First-principles data

[harmonic transition-state theory on RPBE//rev-vdW-DF2] the reaction Mo((CH3)3CN)2(CH3)Cl* → Mo((CH3)3CN)2Cl* + CH3* on Mo(110) (remark: further bonds break past the saddle): log10 kb (s⁻¹ per site, unit coverages) at 300 °C = 4.7
[harmonic transition-state theory on RPBE//rev-vdW-DF2] reaction Ir(acac)3* → Ir(CH3C(O)CC(CH3)O)(acac)2* + H* on Ir(111) precovered with 23.6 B per nm², 1.61 nm² cell, acac: acetylacetonate (remark: the surface itself rearranges; the layer rearranges into a higher form than its reference, and a lower one may exist; the search may have missed a lower arrangement of the layer): log10 kb (s⁻¹ per site, unit coverages) at 300 °C = -6.8